gallium-doped 3C-SiC (F-43m) with [Ga_C] = 7.6×10²⁰ cm⁻³ (1.56% of that sublattice), periodic array of neutral dopants, at the undoped r2SCAN lattice, no spin-orbit coupling / r²SCAN (remark: not checked against measurements) / share of the conduction band edge on Ga 1.6 % / spin splitting of the conduction band edge (minority minus majority) 0.007 eV